DFT results

| compound | space group | theory | volume [Å³/atom] |
|---|---|---|---|
| AlGa₃GeAs₂Se | Cm | r²SCAN | 23.3 |
| Hf₂ZrInC | P4/mmm | GGA-PBEsol | 18.1 |